## Eu2Si (space group Pnma, orthorhombic)
HSEsol results
remark: the magnetic order is undecided
maximum local magnetic moment: 6.96 μB
volume magnetization μ0M: 0.00 T

## Ca3CePt4 (space group Pm, monoclinic)
r2SCAN results
maximum local magnetic moment: 0.78 μB
volume magnetization μ0M: 0.00 T
abs((N_↑ − N_↓)/(N_↑ + N_↓)) at EF: 0.00 %
energetic preference for ferromagnetism over the lowest-lying alternative ordering: -5 meV per magnetic atom

## NiFeV4O12 (space group C2, monoclinic)
r2SCAN results
maximum local magnetic moment: 3.45 μB
volume magnetization μ0M: 0.30 T
energetic preference for ferromagnetism over the lowest-lying alternative ordering: 1 meV per magnetic atom

## Fe2Co2Al (space group I4/mmm, tetragonal)
r2SCAN results
maximum local magnetic moment: 2.92 μB
volume magnetization μ0M: 1.64 T
abs((N_↑ − N_↓)/(N_↑ + N_↓)) at EF: 4 %
energetic preference for ferromagnetism over the lowest-lying alternative ordering: 6 meV per magnetic atom